Ti₃B₈O₆N₈ (space group P-1) | DFT (r2SCAN) | calculated density: 2.94 g/cm³ | energy relative to competing phases: 70 meV atom⁻¹ | E_coh: 6.75 eV per atom
InAlAs2 (space group R3m) | DFT (r2SCAN) | calculated density: 4.75 g/cm³ | energy relative to competing phases: 27 meV atom⁻¹ | E_coh: 3.41 eV per atom
CoTe₃ (space group P2₁/c) | DFT (r2SCAN) | calculated density: 7.44 g/cm³ | energy relative to competing phases: 51 meV atom⁻¹ | E_coh: 2.96 eV per atom | N(E_F): 0.44 per eV per atom
Zn₃WO₆ (space group I-42m) | r2SCAN+rVV10 | calculated density: 6.86 g/cm³ | energy relative to competing phases: 67 meV atom⁻¹ | E_coh: 4.96 eV per atom
LiLuO2 (space group R-3m) | DFT (r2SCAN) | calculated density: 7.72 g/cm³ | energy relative to competing phases: 76 meV atom⁻¹ | E_coh: 6.00 eV per atom
Mg₃Mn₂(CN₂)₅ (space group C2/m) | r2SCAN+rVV10 | calculated density: 2.91 g/cm³ | energy relative to competing phases: 4 meV atom⁻¹ | E_coh: 5.55 eV per atom
InGa₃O₆ (space group Cm) | DFT (r2SCAN) | calculated density: 6.10 g/cm³ | energy relative to competing phases: 23 meV atom⁻¹ | E_coh: 4.77 eV per atom
GdGa₁₅As₁₆ (space group I-43m) | HSEsol | calculated density: 5.43 g/cm³ | energy relative to competing phases: 78 meV atom⁻¹
NaRh5In4 (space group C2/m) | DFT (PBEsol) | calculated density: 10.28 g/cm³ | energy relative to competing phases: 32 meV atom⁻¹ | N(E_F): 0.32 per eV per atom
Ba₂LaC₁₀O₃ (space group Pmmn) | DFT (r2SCAN) | calculated density: 4.23 g/cm³ | energy relative to competing phases: 2 meV atom⁻¹ | E_coh: 6.92 eV per atom | N(E_F): 0.17 per eV per atom
Ba₂Cu₂Ga (space group Immm) | DFT (PBEsol) | calculated density: 6.06 g/cm³ | N(E_F): 0.77 per eV per atom
Y3PuGe3 (space group R3c) | DFT (r2SCAN) | calculated density: 6.92 g/cm³ | energy relative to competing phases: 27 meV atom⁻¹ | E_coh: 4.80 eV per atom | N(E_F): 0.11 per eV per atom
Pb₂Bi₂₅ThAsSe₂₇ (space group Cm) | r2SCAN+rVV10 | calculated density: 7.98 g/cm³ | energy relative to competing phases: 47 meV atom⁻¹ | E_coh: 3.13 eV per atom | N(E_F): 0.18 per eV per atom
Zr₄Pt₅Sn₄ (space group P-43m) | DFT (r2SCAN) | calculated density: 11.17 g/cm³ | energy relative to competing phases: 145 meV atom⁻¹ | E_coh: 5.89 eV per atom | N(E_F): 0.32 per eV per atom
Hf₃In₂C₂ (space group P-3m1) | DFT (PBEsol) | calculated density: 10.98 g/cm³ | energy relative to competing phases: 27 meV atom⁻¹ | N(E_F): 0.36 per eV per atom
Os₃As₂S₄ (space group P2₁) | DFT (r2SCAN) | calculated density: 9.64 g/cm³ | energy relative to competing phases: 57 meV atom⁻¹ | E_coh: 5.06 eV per atom